Calculations on an O–Si defect pair (O_i–Si_Hf) in monoclinic HfO2 (P21/c, no. 14) with HSE06 hybrid DFT yield a net spin magnetic moment ms at defect charge +2 of 0 μ_B, a net spin magnetic moment ms at defect charge +1 of 1 μ_B, a net spin magnetic moment ms at defect charge 0 of 0 μ_B and a net spin magnetic moment ms at defect charge -2 of 0 μ_B.